DFT results

formula	space group	system	functional	remark	result
polar orthorhombic ZrO2 (space group Pca2₁)	-	biaxially strained (-1%) (101) film, monodomain state, direction 1 the long axis and direction 3 the polar axis, with P measured from fluorite	r2SCAN+rVV10	not checked against measurements	elastic constant C44 91 GPa; elastic constant C55 96 GPa; elastic constant C66 134 GPa
LaI2	I4/mmm	r2SCAN structure	r2SCAN + spin-orbit coupling + Boltzmann transport with a constant relaxation time	the same calculation in r2SCAN missed its lab check on Hall coefficients for a constant mean free path; without dispersion, so weakly bound layers or chains may lie too far apart; the mean Hall coefficient's sign depends on the scattering that is assumed; so anisotropic that a polycrystal's value can lie far from the mean; numerically unsure, as it hardly conducts in one direction	ordinary weak-field Hall coefficient at 295 K (negative if electron-like) (field along a) -4.96 ×10⁻¹⁰ m³/C; ordinary weak-field Hall coefficient at 295 K (negative if electron-like) (field along c) 6.76 ×10⁻¹⁰ m³/C; ordinary weak-field Hall coefficient at 295 K (negative if electron-like) (averaged over directions) -1.05 ×10⁻¹⁰ m³/C
indium gallium zinc oxide (InGaZnO4)	P2/m	In vacancy (V_In), Ga and Zn ordered in rows, charge 0, spin 1/2, on the In site with 6 O at a mean 2.19 Å, about C1 symmetry, nucleus: Zn with 5 O at 1.92 to 2.22 Å, 2.99 Å from the atom with the most spin	HSE06 hybrid DFT	the state is in doubt; the isotropic part lacks core polarization	isotropic ⁶⁷Zn hyperfine coupling a -4.83 MHz; axial ⁶⁷Zn hyperfine coupling b (A∥ = a + 2b) 0.48 MHz
elemental silicon (Si)	-	O–vacancy complex (O_i–V_Si), charge +1, spin 1/2, about C2v symmetry, nucleus: Si with 3 Si at 2.32 to 2.33 Å, with the most spin, mean of 2 alike	PBEsol on HSE06 geometries	another electronic state than HSE06's	net spin on the atom (in its Voronoi cell) 0.072 electrons
gaseous MnCl(CO)4	-	name: tetracarbonylchloromanganese	ωB97X-D3(BJ)	-	zero-point energy 0.968 eV
amorphous SiO2 with 4.1 OH per nm²	-	full inhibitor layer of chlorotrimethylsilane (bound by SiMe3Cl + H* → SiC3H9* + HCl), 1.45 nm² cell, 2.8 molecules per nm²	r2SCAN+rVV10	one patch of a glass that a learned potential made; the slab has a lower form; this layer may not form	diameter of the widest opening once the most weakly held molecule is removed 5.1 Å; fraction of the surface covered by the molecules' van der Waals spheres 0.79; diameter of the widest opening 3.2 Å; mean height of the molecules' top atoms above the surface 3.1 Å
amorphous Si3N4 with surface densities of 4.3 NH2 and 4.3 NH per nm²	-	reaction CF3COOH → O2CCF3* + H* (opening one of the surface's Si-N bonds), surface cell area 1.16 nm², p = 10 Pa	transition-state theory on r2SCAN+rVV10	this method missed its lab check on sticking probabilities; its edge-sharing tetrahedra may be unusually reactive; one patch of a glass that a learned potential made; the slab has a lower form; with estimated vibrations	Arrhenius activation energy of the reaction from the adsorbed state (250 °C) 0.04 eV; log10 of the prefactor of the reaction from the adsorbed state in s⁻¹ (250 °C) 12.6; log10 of the rate constant of the reaction from the adsorbed state in s⁻¹ (250 °C) 12.1; log10 of the reverse rate constant in s⁻¹ (250 °C) 7.1; log10 of the forward rate per site in s⁻¹, ignoring the reverse reaction (250 °C) 4.3
rs-Al0.75Sc0.25N doped with 6.25% O (anion-site basis) and containing 2.08% compensating cation vacancies (cation-site basis)	-	fully relaxed Al35Sc12N45O3 supercell, one special quasi-random structure	r2SCAN+rVV10	not checked against measurements	lattice constant a 4.166 Å
freestanding HfO2 membrane with (111) faces and 5 cation layers, derived from the centrosymmetric Pbcn polymorph	-	HF adsorbed on both surfaces at 1 per 48 Å² each, indexed to lattice parameters 4.9, 5.7 and 5.2 Å	r2SCAN+rVV10	not checked against measurements; sensitive to the arrangement of H	magnitude of the difference between its faces' vacuum levels 0.00 eV; change in ionisation energy from the bare film (from the bulk band edge, mean of both faces) 0.18 eV
diplatinum silicide (Pt2Si)	I4/mmm	(103) slab, outer planes as cut: Pt/Pt/Si/Pt at depths of 0.0/0.9/1.3/1.8 Å, axes: 4.0 × 4.0 × 6.0 Å	optB88-vdW//rev-vdW-DF2	not checked against measurements	surface energy (at mid-range chemical potentials) 1.81 J/m²
a stack of α-In2Se3 (fourfold side down), α-In2Se3 (fourfold side up) and α-In2Se3 (fourfold side down) (bottom to top) in AbBcA BcAaB AbBcA stacking	-	sites lettered from the bottom, anions in capitals	rev-vdW-DF2 with spin-orbit coupling	not checked against measurements	calculated band gap 0.32 eV
clean (110) surface of molybdenum	-	reaction MoCp2H2 → MoH(C5H5)2* + H* (MoCp2H2 = bis(cyclopentadienyl)dihydridomolybdenum) at a full inhibitor layer of aniline (bound by aniline → C6H6N* + ½ H2; 2.6 per nm²), surface cell area 1.54 nm², p = 10 Pa	transition-state theory on optB88-vdW//r2SCAN+rVV10	not checked against measurements; a spectator ligand has slipped on or left its metal; from a constrained structure, not a true saddle; the inhibitors move aside, over an unknown barrier; with estimated vibrations	log10 of the rate constant of the reaction from the adsorbed state in s⁻¹ (250 °C) -17.8
polar Pca2₁ phase of ZrO2 with 6.25 cat.% Ga and compensating vacancies on 1.56% of O sites	-	(111) film, in-plane biaxial strain -1%, a single quasi-random Zr30Ga2O63 configuration	r2SCAN+rVV10	the polar phase is strongly distorted	effective coordination number of Ga 4.3; mean bond length of Ga 1.908 Å; effective coordination number of Zr 6.5; mean bond length of Zr 2.133 Å; effective coordination number of O 3.2; mean bond length of O 2.119 Å
aqueous equilibrium [Fe(CN)5(H2O)]²⁻ + CN⁻ ⇌ [Fe(CN)6]³⁻ + H2O	-	ligand, in any protonation state: cyanide	ωB97M-V/C-PCM//B3LYP-D4 with no outer waters	the same calculation in ωB97M-V/SMD missed its lab check; a species' energy may be somewhat high, as it was relaxed in another filling of its open shell	log10 of the binding constant at 25 °C 10.3
gaseous Ir(SiH3)⁺	-	rearranged, cation of: (silyl)iridium	ωB97M-V//ωB97X-D3(BJ)	-	ground-state spin multiplicity 2
amorphous Ga-Zn mixed oxide with a molar Ga-to-Zn ratio of 1:5	-	Ga atom (neighbours O at 1.85, 1.86 and 1.87 Å; nearest metal Zn at 3.05 Å; 1.67 Å from the defect) with the most spin in its sphere at an O vacancy (charge +1; the missing O was bonded to 1 Ga and 2 Zn; nearest metals Ga at 1.7 Å, Zn at 1.9 Å, Zn at 2.0 Å, Ga at 3.1 Å and Zn at 3.2 Å)	HSE06 on r2SCAN geometries	not checked against measurements; a learned potential made the glass; this method's Ga and In couplings were 30 to 70% too small in two measured radicals; the isotropic part lacks core polarization; this form is never the stable one in HSE06	isotropic ⁶⁹Ga hyperfine coupling 1418 MHz; principal ⁶⁹Ga hyperfine value (smallest in size) 1353 MHz; principal ⁶⁹Ga hyperfine value (middle in size) 1354 MHz; principal ⁶⁹Ga hyperfine value (largest in size) 1547 MHz
K adatom on free-standing 1H-WS2 monolayer with a W monovacancy	-	-	RPBE on r2SCAN+rVV10 geometries	not checked against measurements	barrier to pass through the sheet from where it lands 3.25 eV
copper (Cu)	Fm-3m	solute Sn on the (111) surface, unreconstructed vicinal (557), step type: A (close-packed, square microfacet), terrace width: 12.4 Å, coverage: 1 Sn/7.6 Å of step	DFT (PBEsol)	not checked against measurements; sensitive to the k-mesh	binding energy to the step (from its best terrace site to its best step site, positive if it gathers at steps) 0.19 eV; change in the step energy per length (on moving the Sn from the terrace to the step) -25 meV/Å; log10 of the ratio of its best step site's occupancy to its best terrace site's (dilute Boltzmann estimate at 25 °C) 3.2; log10 of the ratio of its best step site's occupancy to its best terrace site's (dilute Boltzmann estimate at 200 °C) 2.0; log10 of the ratio of its best step site's occupancy to its best terrace site's (dilute Boltzmann estimate at 400 °C) 1.4
Si–O bond cleavage in Si(OSiH3)(OH)2-OH (a cluster model of SiO2) by HF in aqueous solution	-	3 added explicit waters, c(etchant) = 1 mol/L, along the associative path	r2SCAN-D4/SMD//B3LYP-D4	this method missed its lab check	Gibbs energy barrier at 25 °C (largest rise from the reactants or any minimum reached first) 47.3 kJ/mol; log10 of the Eyring rate per bond in s⁻¹ (25 °C, 1 mol/L of etchant) 4.5
MoO2I2 + BH3 → MoH(O)(BH2O)I2 (addition, gas phase)	-	-	ωB97X-D3(BJ)	-	transition-state entropy at 298 K and 1 bar (relative to the separated reactants, singlet path, step 2 of 2) -140.9 J/(mol K); zero-point contribution to the transition-state enthalpy (relative to the separated reactants, singlet path, step 2 of 2) 9.3 kJ/mol
pristine (111) facet of Ag	-	ordered monolayer of the carboxylic acid C19H38O2 (R-COOH → RCOO* + ½ H2, R = octadecyl)	BEEF-vdW on rev-vdW-DF2 geometries	not checked against measurements; a small difference, which magnifies errors	reaction energy per added molecule (on going from 3.97 to 4.63 per nm², negative if favourable) -2.4 eV; reaction energy per added molecule (on going from 4.63 to 5.56 per nm², negative if favourable) 0.4 eV
5-atom Rh cluster on TiN(111) terminated by a complete NH layer at the positions of the next N layer	-	unreacted with the surface	DFT (PBEsol)	the same calculation in r2SCAN+rVV10 missed its lab check; a lower flat form between the capping groups may have been missed; rests on an intact structure that is metastable against reacting with the surface; the program warned about an electronic state; an idealized termination	energy of the heaped or upright form less the flat-lying form -2.83 eV
α-In2Se3-type monolayer of In2S3 in its polar form	-	the polar form is taken with its fourfold metal below and sixfold above, in an applied vertical field D/ε0, positive upward, atoms held fixed	HSE06 on r2SCAN+rVV10 geometries	not checked against measurements	calculated band gap at -2 V/nm 2.180 eV; calculated band gap at 0 V/nm 2.081 eV; calculated band gap at 2 V/nm 1.977 eV
Si dangling bond (backed by three Si) near the interface of HfO2/SiO2 on Si(001) (model 2)	-	0.6 Å into the Si from interface 1, the upper (001) face of Si against SiO2, total charge 0, reaction: Si• + H2 → Si-H + H	r2SCAN + harmonic transition-state theory	one path at one site in one model; only H's modes are counted; no tunnelling; the same calculation in HSE06 missed its lab check	kinetic isotope effect on the forward rate, hydrogen over deuterium (at 125 °C) 4.4; kinetic isotope effect on the forward rate, hydrogen over deuterium (at 400 °C) 2.7
a-Ta2O5 with a surface OH coverage of 4.7 per nm²	-	bis(acetylacetonato)dicarbonylruthenium adsorbed, lateral cell area: 1.27 nm²	transition-state theory on ωB97M-V//r2SCAN+rVV10	not checked against measurements; crowded by its periodic images; one patch of a glass that a learned potential made; the slab has a lower form	Arrhenius activation energy of molecular desorption (250 °C) 1.71 eV; log10 of the rate constant of molecular desorption in s⁻¹ (150 °C) 0.9; log10 of the rate constant of molecular desorption in s⁻¹ (250 °C) 4.8; log10 of the rate constant of molecular desorption in s⁻¹ (350 °C) 7.5; log10 of the rate constant of molecular desorption in s⁻¹ (450 °C) 9.4
N–K pair (neutral atoms, isolated)	-	lowest-energy electronic solution found, vs. two non-interacting atoms	scalar-relativistic LDA	not checked against measurements	interaction energy (0.8 Å apart) 69.16 eV; interaction energy (0.9 Å apart) 38.79 eV; interaction energy (1 Å apart) 21.91 eV; interaction energy (1.1 Å apart) 12.55 eV; interaction energy (1.2 Å apart) 7.336 eV; interaction energy (1.3 Å apart) 4.371 eV
the gas-phase reaction SnH3(vinyl) → SnH4 + C2H2	-	-	ωB97M-V//PBE0-D3(BJ)	not checked against measurements	reaction enthalpy at 298 K 152.5 kJ/mol; Gibbs energy of reaction at 298 K and 1 bar 118 kJ/mol; Gibbs energy of reaction at 500 K and 1 bar 94 kJ/mol; Gibbs energy of reaction at 700 K and 1 bar 70 kJ/mol
gallium mononitride (GaN)	P6_3mc	In on Ga's site at the I2 stacking fault on (0001), charge state 0	HSE06 on r2SCAN geometries	not checked against measurements	segregation energy (on the site nearest the fault plane, negative if bound) -0.001 eV; segregation energy (on the lowest site near the fault, negative if bound) -0.005 eV
elementary step CCCHCCC* → CCHCC* + C2* on IrAl(110) with mixed Al/Ir termination	-	-	harmonic transition-state theory on RPBE//rev-vdW-DF2	-	log10 of the forward rate constant in s⁻¹ (200 °C) -3.8; log10 of the forward rate constant in s⁻¹ (300 °C) -0.9; log10 of the forward rate constant in s⁻¹ (400 °C) 1.1; log10 of the backward rate constant in s⁻¹ (300 °C, per site at unit coverages) 1.2
elemental ruthenium (Ru)	P6_3/mmc	step along [1-210] (that of faces tilted towards (10-10)) on the (10-11) surface, (20-21) vicinal slab, no reconstruction, step height 1 layer, terrace width 8.5 Å, short first interlayer spacing on the terrace, lowest-energy step-edge termination (PBEsol), minimum coordination number 8 at Ru	RPBE on rescaled PBEsol geometries	such dipoles came out smaller than the few measured ones	step dipole moment per period (positive if it lowers the work function) 0.052 D
zinc-blende aluminum monophosphide	-	N interstitial (N_i), each chemical potential set to the energy per atom of the pure element	rev-vdW-DF2 with HSE06 band edges	a lower state may be missing; not checked against measurements	formation energy with Fermi level in mid gap 1.67 eV; most stable charge with Fermi level in mid gap 0.00 e
beta-gallium sesquioxide	C2/m	F at the O position (F_O), global-minimum configuration found for each charge state	DD-r2SCAN	not checked against measurements	lowest principal value of the elastic dipole (positive if it expands the crystal) (charge +1, Fermi level at the valence band top) 0.0 eV; middle principal value of the elastic dipole (positive if it expands the crystal) (charge +1, Fermi level at the valence band top) 2.5 eV; highest principal value of the elastic dipole (positive if it expands the crystal) (charge +1, Fermi level at the valence band top) 3.0 eV